Computed values

Calculations on SnSiO4 in P21/c with DFT-PBE yield a cell volume per atom of 10.1 Å^3/atom.
Calculations on MgCoO2 in P3m1 with rigid-ion Morse (force field) yield a cell volume per atom of 12.0 Å^3/atom.
Calculations on PbMg5S3Se3 in Cm with MS2 yield a cell volume per atom of 25.9 Å^3/atom.
Calculations on Zn2Hg2Se3Te in Pm (at 2 GPa) with PET-MAD-S 1.6+D3(BJ) (machine-learned potential) yield a cell volume per atom of 26.0 Å^3/atom.